DFT (PBE) gives Cu2MnSiS4 (Pmn21) a formation enthalpy of -0.51 eV atom⁻¹.

DFT-LDA predicts that ordered WS₁.₂₅Te₀.₇₅ (Cm, no. 8) (remark: doubtful: it includes the strain energy of another functional's geometry) has a formation enthalpy of -0.65 eV atom⁻¹.

PET-MAD-S 1.6 (machine-learned potential) gives ordered TaS₀.₅Se₁.₅ (Pm, no. 6) (remark: doubtful: it includes the strain energy of another functional's geometry) a formation enthalpy of -0.99 eV atom⁻¹.

DFT (PBE) gives YIrCoSi2 (I-4m2) a formation enthalpy of -0.96 eV atom⁻¹.

DFT (PBEsol) predicts that TlTiAsSe5 (P-1) (remark: doubtful: it includes the strain energy of another functional's geometry) has a formation enthalpy of -0.43 eV atom⁻¹.

DFT (PBEsol) predicts that Mg₃Pt₂Al (Fd3̄m, no. 227) has a formation enthalpy of -0.79 eV atom⁻¹.

DFT (PBEsol) predicts that GeSi₅ (P3m1, no. 156) has a formation enthalpy of 0.01 eV atom⁻¹.

r2SCAN meta-GGA predicts that InAlNSb (P3m1) has a formation enthalpy of -0.09 eV atom⁻¹.

PET-OMat-S+D3(BJ) (machine-learned potential) gives antimony tribromide (SbBr₃) (C2/m, no. 12) a formation enthalpy of -0.89 eV atom⁻¹. As measured, SbBr3 (phase not stated) has a formation enthalpy of -62 kcal/mol (298 K).

PBE+D3(BJ) gives a free-standing 2D crystal of ordered SnSTe₀.₇₅Se₀.₂₅ (P3m1, no. 156) (1L) a formation enthalpy of -0.19 eV atom⁻¹.

PET-OMAD-S (machine-learned potential) gives Mo₃GeSi₅ (Cm, no. 8) a formation enthalpy of -0.53 eV atom⁻¹.

PET-OMAD-S (machine-learned potential) gives NbMoW2Se8 (Pmm2) (remark: doubtful: it includes the strain energy of another functional's geometry) a formation enthalpy of -0.70 eV atom⁻¹.